[r2SCAN+rVV10//rev-vdW-DF2] CH3CH2CH2CH2 adsorbed on the Al-terminated (110) surface of γ-TiAl (remark: the same calculation in rev-vdW-DF2 missed its lab check; the slab's lower magnetic state isn't used): ΔE_f [CH4(g)/H2(g) reference] = 2.74 eV